DFT (PBEsol) predicts that LiAgNiTe$_2$ (space group C2/m) has an enthalpy of formation of -0.02 eV/atom. DFT (PBEsol) gives YInGa$_2$O$_6$ (space group P$\bar{3}$m1) an enthalpy of formation of -2.32 eV/atom. MACE-MPA-0 (machine-learned potential) gives BNbC2 (space group R3m) (remark: doubtful: it relaxed to a cell whose proportions differ from the given one's by over 8%) an enthalpy of formation of 0.58 eV/atom. PW91 gives AgAuS (space group Cmcm) (remark: doubtful: it includes the strain energy of another functional's geometry) an enthalpy of formation of 0.05 eV/atom. PBE+SOC predicts that RuWCN (space group P3m1) (remark: doubtful: it includes the strain energy of another functional's geometry) has an enthalpy of formation of 0.14 eV/atom. r²SCAN+rVV10 gives Co2WMoO8 (space group P2) (remark: doubtful: it includes the strain energy of another functional's geometry) an enthalpy of formation of -1.97 eV/atom. PW91 gives CaSrTi$_2$O$_6$ (space group P4/mmm) (remark: doubtful: it includes the strain energy of another functional's geometry) an enthalpy of formation of -3.15 eV/atom. PET-MAD-S 1.6 (machine-learned potential) gives Ag3Cu3Sn2 (space group Pmm2) an enthalpy of formation of 0.10 eV/atom. DFT (r2SCAN) gives Hf$_3$Ti$_3$Al$_6$C$_{10}$ (space group P$\bar{3}$m1) (remark: doubtful: it includes the strain energy of another functional's geometry) an enthalpy of formation of -0.72 eV/atom. DFT (PBEsol) predicts that GaAlO3 (space group R3c) (remark: doubtful: it includes the strain energy of another functional's geometry) has an enthalpy of formation of -2.49 eV/atom. DFT (PBE) gives ordered PbS$_{0.75}$Se$_{0.25}$ (space group P2/c) an enthalpy of formation of -0.55 eV/atom. DFT (PBE) predicts that Hf$_6$Mn$_{16}$Ge$_7$ (space group Fm$\bar{3}$m) has an enthalpy of formation of -0.28 eV/atom. PW91 predicts that YScN$_2$ (space group P4/mmm) has an enthalpy of formation of -1.79 eV/atom. DFT (r2SCAN) predicts that WSe$_3$ (space group C2/m) (remark: doubtful: it includes the strain energy of another functional's geometry) has an enthalpy of formation of -0.09 eV/atom. DFT (PBEsol) predicts that CdZnSSe (space group P3m1) has an enthalpy of formation of -0.60 eV/atom. DFT (PBEsol) gives TlSbTe$_2$ (space group R$\bar{3}$m) (remark: doubtful: it includes the strain energy of another functional's geometry) an enthalpy of formation of -0.17 eV/atom.